DFT results

CaSn3/ZnO(10-10) stack | r2SCAN | interface energy per unit area -1.19 J/m²
P63/m Si3N4(10-10) on P42/mnm CoF2(100) | r2SCAN+rVV10 with HSE06 band edges | band offset VBM(Si3N4) − VBM(CoF2) -0.11 eV | band offset CBM(Si3N4) − CBM(CoF2) 0.72 eV
GaSb/Zn0.625Mg0.375Se0.1875Te0.8125 heterostructure grown on GaSb(110) | HSE06 + SOC (remark: this method failed a lab check: barrier for electrons) | band offset CBM(Zn0.625Mg0.375Se0.1875Te0.8125) − CBM(GaSb) 0.400 eV
Nb(110) on ThO2(111) (fluorite structure) | r2SCAN+rVV10 (remark: this method failed a lab check: a work of adhesion's change between two substrates) | work of separation W_sep 1.52 J/m² | metal–substrate work of adhesion W_a (not exceeding 2σ_metal) 1.52 J/m² | wetting angle 113 °
monoclinic Sr2B2O5(001) covered by hexagonal Hf(0001) | r2SCAN+rVV10 | shortest interfacial contact distance 2.06 Å | interface dipole potential 3.28 eV
amorphous Ga0.6Y0.4O1.29N0.14 on 4H-SiC | r2SCAN (remark: a learned potential made the glass) | ρ (insulator) 4.999 g/cc | insulator ε_∞ 3.702
HfO2/Re interface | r2SCAN (remark: a learned potential made the glass; this method failed a lab check: effective work function on HfO₂) | effective work function 4.154 eV
B2 TbZn(100)/SiO2(001) [P41212] | r2SCAN+rVV10 with HSE06 band edges (remark: this method failed a lab check: a barrier's change between two metals on one substrate; 4f levels left out) | n-SBH 2.47 eV | p-SBH 5.08 eV
Sb(0001) on MgSiN2(010) (β-NaFeO2 structure) | r2SCAN+rVV10 | equilibrium interface separation d_eq 2.55 Å
Ag(111) on Al2SiO5(101) (andalusite structure) | r2SCAN+rVV10 | equilibrium interface separation d_eq 2.04 Å
V(110) on Y2SiO5(−111) (X2 oxyorthosilicate structure) | r2SCAN+rVV10 with HSE06 band edges | n-SBH 1.54 eV
Pb on CdZnTe2(001) | r2SCAN | interface energy per unit area 0.28 J/m²
C54-TiSi2(010)/Si(001) interface with Sn substituted for Si, 0.67 × 10¹⁴ atoms per square centimeter | r2SCAN (remark: an idealized interface; this method failed its lab check) | n-SBH shift relative to the undoped interface -0.01 eV
Er3Si5 on InAs(110) | r2SCAN with HSE06 band edges (remark: this method failed a lab check: a barrier's change between two contacts on one III–V crystal; this method failed a lab check: a barrier's change between two nitrides or other such compounds on Si or Ge; 4f levels left out) | n-SBH -0.56 eV | p-SBH 0.81 eV
HfN(111)/GaN(0001) interface | r2SCAN (remark: the cell has a built-in field; an idealized interface; this method failed its lab check on Si and Ge) | electron Schottky barrier height 0.44 eV | valence-band Schottky barrier 1.91 eV
Cd(0001) on ZrO2(210) (polar orthorhombic hafnia structure) | r2SCAN+rVV10 (remark: this method failed a lab check: a work of adhesion's change between two substrates) | work of separation W_sep 0.70 J/m² | metal–substrate work of adhesion W_a (not exceeding 2σ_metal) 0.70 J/m² | wetting angle 58 °
cubic AlP(111)A covered by trigonal ThCu2P2(0001) | r2SCAN+rVV10 | work of separation W_sep 1.49 J/m² | shortest interfacial contact distance 2.37 Å | interface dipole potential 0.05 eV
W2B/Ga2AsSb(001) stack | r2SCAN | interface energy per unit area 2.08 J/m²
WSTe on WSSe | r2SCAN+rVV10 with HSE06 band edges (remark: this method failed a lab check: barrier for holes) | band offset VBM(WSSe) − VBM(WSTe) -0.576 eV
Ta0.7Y0.3O2.2 on top of GaN | r2SCAN with hybrid band edges (remark: a learned potential made the glass) | hole tunneling barrier 1.24 eV
Fd-3m ZrMo2(111) on P-3m1 TiS2(0001) | r2SCAN+rVV10 with HSE06 band edges (remark: this method failed a lab check: a barrier's change between two metals on one substrate) | n-SBH 0.25 eV | p-SBH 0.36 eV
Sc/InAs(001) stack | r2SCAN with HSE06 band edges (remark: this method failed a lab check: a barrier's change between two contacts on one III–V crystal; this method failed a lab check: a barrier's change between two nitrides or other such compounds on Si or Ge) | n-SBH -0.68 eV | p-SBH 0.93 eV
trigonal CaZn2P2(0001) covered by cubic TiW(111) [bcc (111)] | r2SCAN+rVV10 (remark: this method failed a lab check: work of separation) | work of separation W_sep 2.90 J/m²
TiNi/Ge(111) stack | r2SCAN with HSE06 band edges (remark: this method failed its lab check) | n-SBH 0.44 eV | p-SBH 0.22 eV
substitutional P impurity (Ge or Si site) at the Si0.5Ge0.5-on-Si(110) interface, 1.19 × 10¹⁴ atoms per square centimeter | r2SCAN (remark: the alloy is an ordered stand-in) | relative energy when substituting for Si in the bulk-like region of Si (main interface site = 0) 0.00 eV | energy on the substitutional site in the fifth atomic layer of Si relative to the main interface site 0.00 eV | energy at the substitutional site in the third Si atomic layer relative to the main interface site 0.01 eV | solute energy relative to the main interface site (Si site, second atomic layer on the Si side) 0.00 eV | substitutional impurity energy in the first atomic plane of silicon, referenced to the principal interfacial site 0.01 eV | energy change on moving the impurity from the main interface site to the Ge site in the bulk of Si0.5Ge0.5 0.03 eV
tetragonal NbO2(101) covered by orthorhombic HfSi(001) | r2SCAN+rVV10 | shortest interfacial contact distance 1.73 Å | interface dipole potential 0.30 eV
amorphous Sc2Ti2O7 on Si | dielectric-dependent PBE0 (remark: a learned potential made the glass; this method failed its lab check) | computed E_g (insulator) 5.088 eV
orthorhombic Cs2P3(111) on a cubic GaSb(100) substrate | r2SCAN+rVV10 with HSE06 band edges | band offset VBM(Cs2P3) − VBM(GaSb) 0.09 eV | band offset CBM(Cs2P3) − CBM(GaSb) 0.86 eV
Cu(111) on BN(110) (zinc blende structure) | r2SCAN+rVV10 with HSE06 band edges | n-SBH 2.67 eV
crystalline NbTaN2 on amorphous HfSiO4 with 7 O/nm² between them | r2SCAN (remark: a learned potential made the glass) | electrode work function (WF) after interface cleavage 6.415 eV
palmierite-type Ba3V2O8(0001) on a trigonal SnSe2(0001) substrate | r2SCAN+rVV10 with HSE06 band edges | band offset VBM(Ba3V2O8) − VBM(SnSe2) 0.17 eV | band offset CBM(Ba3V2O8) − CBM(SnSe2) 4.24 eV
GaP0.5As0.5/AlSb0.125As0.875 heterostructure grown on GaAs0.875P0.125(001) | HSE06 + SOC | band offset CBM(AlAs0.875Sb0.125) − CBM(GaAs0.5P0.5) -0.316 eV | band offset VBM(GaAs0.5P0.5) − VBM(AlAs0.875Sb0.125) 0.087 eV | computed band gap of GaP0.5As0.5 1.809 eV | computed band gap of AlSb0.125As0.875 1.580 eV